Computed values

(111) orthorhombic TiAl2Ge surface (space group Cmcm) by DFT (r2SCAN) → γ_surf 0.88 J/m²
(11-23) rhombohedral Zr2VAl3 surface (space group R-3m) by DFT (r2SCAN) → γ_surf 1.94 J/m²
(211) CsCl-type PdBe surface by DFT (r2SCAN) → γ_surf 1.92 J/m²
(051) orthorhombic SnSi9 surface (space group Imm2) by DFT (r2SCAN) (remark: may be polar) → γ_surf 1.47 J/m²
(201) orthorhombic Mg3Zn5Pt4O16 surface (space group Cmm2) by DFT (r2SCAN) (remark: may be polar) → γ_surf 1.45 J/m²
Ti6TaSnO (space group Pmn21), (010) surface by DFT (r2SCAN) → γ_surf 1.90 J/m²
(211) tetragonal Cu3PSe4 surface (space group I-42m) by r²SCAN+rVV10 (remark: may be polar) → γ_surf 0.51 J/m²
Sm3NiAl3Si2 (space group P-62m), (21-30) surface, no spin by DFT (r2SCAN) → γ_surf 1.27 J/m²
(211) cubic Rh2FeAl surface (space group Fm-3m) by DFT (r2SCAN) → γ_surf 2.33 J/m²
Ag2Pd7F18 (space group P21/c), (001) surface by r²SCAN+rVV10 → γ_surf 0.90 J/m²
LiCdZnTe3 (space group P-3m1), (10-10) surface by r²SCAN+rVV10 → γ_surf 0.26 J/m²
(100) orthorhombic V3O5 surface (space group Cmcm) by r²SCAN+rVV10 → γ_surf 1.20 J/m²
(100) monoclinic K2PbSnCl6 surface (space group P2_1/c) by r²SCAN+rVV10 (remark: perhaps lowered by a distortion) → γ_surf 0.20 J/m²
(110) KSbO3-type La3Ir3O11 surface by DFT (r2SCAN) → γ_surf 1.34 J/m²
K2CdTe2 (space group Ibam), (130) surface by r²SCAN+rVV10 → γ_surf 0.29 J/m²
(10-11) trigonal NiPt3Sn4 surface (space group P-3m1), NSP calculation by DFT (PBEsol) → γ_surf 1.30 J/m²